First-principles data

| compound | symmetry | case | method | remark | result |
|---|---|---|---|---|---|
| Zn solute at the Σ5(210)[001] STGB in bcc W | - | 0.90 nm² per solute atom | RPBE | only its sign in r2SCAN was checked against measurements; the fracture surfaces are metastable | change in ideal work of separation per segregant atom, Rice-Wang thermodynamic model, segregant at its most favourable site on either fracture surface (negative if embrittling) -1.39 eV |
| reaction Ni(tmeda)(C2H5)Cl* → Ni(tmeda)Cl* + C2H5* on Ni(111) | - | tmeda: tetramethylethylenediamine | optB88-vdW//rev-vdW-DF2 | the same calculation in rev-vdW-DF2 missed its lab check; the barrier may be too low, as DFT didn't follow the whole path | activation energy (Ea) relative to the adsorbed reactant state 0.16 eV |
| amorphous oxide with a metal composition of In:Ga:Zn = 1:3:2 | - | Zn atom (bonded to 5 O; 3.46 Å from the defect) at an O vacancy (charge 0; the missing O was bonded to 2 Ga and 1 Zn; nearest metals Ga at 1.5 Å, Ga at 1.5 Å, Zn at 2.0 Å, Ga at 2.9 Å and Zn at 3.5 Å) | r2SCAN | not checked against measurements; a learned potential made the glass; with the core hole its sign may differ | initial-state Zn 1s core-level binding energy shift relative to the Zn average in the defect-free film 0.12 eV; Zn 1s binding energy shift in the initial-state approximation, relative to the same atom without the defect -0.03 eV |
| amorphous oxide with a metal composition of In:Ga:Zn = 2:1:3 | - | O atom (bonded to 4 In; 2.99 Å from the defect) at interstitial H (charge +1; as a hydroxyl; nearest metals Zn at 2.5 Å, Zn at 2.5 Å, Zn at 2.6 Å, In at 2.7 Å and In at 3.2 Å) | r2SCAN | not checked against measurements; a learned potential made the glass; includes a lasting rearrangement of the glass; without the cell's charged background, about 0.2 eV higher per unit of positive charge; with the core hole its sign may differ | initial-state O 1s core-level binding energy shift relative to the O average in the defect-free film 0.26 eV; O 1s binding energy shift in the initial-state approximation, relative to the same atom without the defect 0.10 eV |
| Co/Si-terminated CoSi2(110) with O in a subsurface interstitial position | - | adsorbate density 9.9 O nm⁻² (8/cell), lowest-energy subsurface position of the weakest-bound atom for depths down to 2.15 Å, remaining adsorbates on the surface | rev-vdW-DF2 | metastable, as a structure with a displaced host atom lies lower | lowest of three vibrational eigenfrequencies with only the O atom free to move 291 1/cm; middle of the three vibrational frequencies of O (host atoms fixed) 546 1/cm; vibrational wavenumber of O in the frozen host (highest of its three modes) 773 1/cm |
| missing arsenic atom near the interface of Al0.25Ga0.75As coherently grown on GaAs(001) | - | 0.7 Å into the GaAs from interface 1, at a site bonded to 4 Ga, Fermi level at the VBM of GaAs, against grey As | HSE06 | one site in one model; not checked against measurements | formation energy for a defect charge of +3 3.17 eV; formation energy for a defect charge of +2 3.26 eV; formation energy for a defect charge of +1 3.02 eV; formation energy for a defect charge of 0 3.76 eV; formation energy for a defect charge of -1 4.36 eV |
| ligand-exchange pathway from HfH2Cl2 + BH3 to HfH3Cl + BH2Cl in the gas phase | - | - | ωB97X-D3(BJ) | - | entropy change of the reaction at 298 K and 1 bar 9.5 J/(mol K); vibrational zero-point term in ΔrH -2.0 kJ mol⁻¹ |
| GaAl3P4 | P-43m | Cu on Al's site, an ordered alloy, in the growth that favours it most, with chemical potentials relative to the elements of -0.08 eV for Cu and -1.28 eV for Al | r2SCAN with HSE06 band edges | the defect may not keep this charge in a larger cell; not checked against measurements | E_form at the VBM (q = +2) 2.38 eV |
| hydroxylated wz-ZnO(0001) (5.6 μ-OH nm⁻²) | - | surface O atom (bonded to H and Zn, and to Al of the adsorbate; 0.6 Å above the adsorbate-free surface's top heavy atom; one of 2 alike) beside intact adsorbed AlCl3, surface coverage 0.92 nm⁻² | r2SCAN ΔSCF on r2SCAN+rVV10 geometries | its lab check passed, but had no case like this; the slab has an unscreened polarization field; partly dissociated, with a bond stretched by over 18%; the slab's own field lowers the top's lines by roughly 0.2 eV against the substrate's; at best metastable, as a reacted form is lower; a bond of the surface opens | O 1s core ionization energy (relative to the vacuum level of the surface with no adsorbate, calibrated using one experimental peak) 535.33 eV; XPS chemical shift of O 1s from the substrate component 2.05 eV; initial-state component of the O 1s binding energy shift with respect to the substrate line 0.58 eV |
| α-Al2O3 | R-3c | Zn on Al's site next to interstitial H, charge +2, spin 1, about C1 symmetry, nucleus: Al with 6 O at 1.82 to 2.00 Å, 3.25 Å from the atom with the most spin | r2SCAN on HSE06 geometries | - | ²⁷Al CQ -2.35 MHz; site spin magnetisation (Voronoi-cell integration) -0.008 electrons |
| low quartz (silicon dioxide) | - | (Na_i + C_Si) complex, charge 0, spin 1/2, about C1 symmetry, nucleus: O with 1 C at 1.38 Å, 1 Si at 1.65 Å and 1 Na at 2.28 Å, 1.38 Å from the atom with the most spin | HSE06 | - | p-orbital spin population in the atom's PAW sphere 0.055 electrons |
| indium zinc oxide (amorphous, 1 In per 3 Zn) | - | O atom (bonded to 1 In and 3 Zn; 2.56 Å from the defect) at an O vacancy holding one H (charge -1; as H on metal; the missing O was bonded to 1 In and 3 Zn; nearest metals Zn at 1.5 Å, Zn at 1.9 Å, In at 2.2 Å, Zn at 2.7 Å and Zn at 2.9 Å) | r2SCAN | not checked against measurements; a learned potential made the glass; it may ionize in a larger cell; metals trap two of the electrons, and in HSE06 such forms are almost never as stable as charge +1; without the cell's charged background, about 0.2 eV higher per unit of positive charge; with the core hole its sign may differ | initial-state O 1s core-level binding energy shift relative to the O average in the defect-free film -0.06 eV; O 1s binding energy shift in the initial-state approximation, relative to the same atom without the defect 0.09 eV |
| rupture of the silicon–silicon bond in a Si(SiH3)3-SiH3 cluster representing silicon by HF together with H3O⁺ in aqueous medium | - | 3 additional explicit water molecules, 1 M preassociated etchant, direct pathway without adduct formation | r2SCAN-D4/SMD//B3LYP-D4 | this method missed its lab check | Gibbs free energy of the reactant complex relative to the separated reactants at 25 °C 33.2 kJ mol⁻¹; free-energy barrier from the separated reactants for Si–F bond formation and Si–Si bond cleavage with 3 hydrogen transfers at 25 °C 176.4 kJ mol⁻¹; product-complex free energy at 25 °C, referenced to the free reactants -9.6 kJ mol⁻¹ |
| diffusion of the Si self-interstitial along the coincidence interface of C54 TiSi2(001) with N-terminated TiN(111) | - | matched at 7:19 surface cells, rotated by 4.2°, TiN strained by -3.1% and -3.6%, with a the shortest axis and c the longest | PBEsol | the same calculation in r2SCAN missed its lab check; an idealized interface | segregation energy relative to the same defect in bulk TiSi2 (negative = favourable) -2.14 eV |
| Ga substituting for Cu in amorphous Cu50Zr50 | - | averaged over sites | r2SCAN | not checked against measurements; a learned potential made the glass; some hops end in hardly any well; only 1 site gave a value; sites were chosen for an easy hop of the host's atom | barrier to jump into a neighbouring Cu vacancy 0.29 eV |
| amorphous In2O3 (a-In2O3) | - | In atom (neighbours O at 2.06, 2.14, 2.16 and 2.18 Å; H at 1.88 Å; nearest metal In at 3.21 Å; 1.88 Å from the defect) at an O vacancy holding one H (charge +1; as H on metal; the missing O was bonded to 4 In; nearest metals In at 1.9 Å, In at 2.2 Å, In at 2.2 Å, In at 2.7 Å and In at 3.4 Å) | HSE06 ΔSCF on r2SCAN geometries | not checked against measurements; a learned potential made the glass; without the cell's charged background, about 0.2 eV higher per unit of positive charge | ΔBE(In 3d) relative to the In mean in the defect-free film 0.30 eV |